First-principles data

With vdW-DF-cx, we obtain for a two-dimensional structure of monoclinic BiSb5Te9 (Cm, No. 8) (N = 2 layers) an EA of 4.37 eV.

Experiment gives Al2O3 (amorphous) an electron affinity of 3 eV. Calculations on theta-alumina(100) (11.5 Å slab) with DFT (LDA) yield an EA of 2.89 eV.

With DFT-r2SCAN, we obtain for rhombohedral ordered In0.6Ga0.4P0.6As0.4(11-20) (R3m, No. 160) (6.1 Å slab) an EA of 4.66 eV.

Measurements on Ga2O3 (β) find an electron affinity of 4 eV (bulk). With HSE06@PBE, we obtain for corundum-type gallium oxide(0001) (9.0 Å slab) an EA of 3.45 eV.

With HSE06@PBE, we obtain for a two-dimensional structure of orthorhombic ordered W0.5Mo0.5O3 (Pmc21, No. 26) (1-layer-thick film) (remark: doubtful) an EA of 7.18 eV.

Calculations on a two-dimensional structure of rhombohedral BiSbSeTe2 (R3m, No. 160) (N = 3 layers) with DFT-PBE (remark: doubtful) yield an EA of 4.21 eV.

Calculations on α-quartz beryllium fluoride(0001) (P3121, No. 152) (7.0 Å slab) with DFT-PBEsol yield an EA of 2.62 eV.

Calculations on orthorhombic Ge5Si(010) (Imm2, No. 44) (18.2 Å thick hydrogen-passivated film) with DFT-r2SCAN yield an EA of 3.77 eV.

Calculations on monoclinic ordered SrHf0.5Zr0.5O3(001) (P21/c, No. 14) (5.9 Å slab) with r2SCAN+rVV10 yield an EA of 1.58 eV.

With PBE0@PBE, we obtain for a two-dimensional structure of monoclinic ordered ZrSe1.5S0.5 (Cm, No. 8) (N = 2 layers) an EA of 4.59 eV.

Calculations on the (11-20) facet of trigonal lutetium scandate (LuScO3) (P3m1, No. 156) (6.9 Å slab) with DFT (LDA) yield an EA of 2.07 eV.

Calculations on Cl at the Br position in a sheet of MoAsBr (1/12 substitution) with DFT-PBEsol (remark: doubtful) yield an EA of 5.27 eV.

Experiment gives BN (cubic, F-43m) an electron affinity of -0.3 eV. With RPBE, we obtain for the (10-10) surface of w-BN (P63mc) (8.8 Å film) an EA of 2.46 eV.

With r2SCAN+rVV10, we obtain for Ga substituting for Bi (site 2 of 2) in a sheet of ScBi2SbTe6 (1 in 4) (remark: doubtful) an EA of 4.22 eV.

Calculations on clinopyroxene magnesium metagermanate(001) (5.1 Å slab) with PW91 yield an EA of 3.38 eV.

With WC, we obtain for thallium indium disulfide-II(11-20) (3.8 Å slab) an EA of 4.10 eV.